First-principles data

When beta-BaZrP₂O₈ is calculated with HSE06@PBE, the computed minimum direct energy gap is 6.144 eV.

We ran HSE06@PBE on Al3GaP4 in P-43m and found that its computed minimum direct energy gap is 2.356 eV.

We ran HSEsol on CsGeI₂Br in Pmmm (under 1 GPa) and found that its computed minimum direct energy gap is 2.285 eV.

When AgBiSCl₂ in Cmcm is calculated with LDA, the computed minimum direct energy gap is 0.942 eV.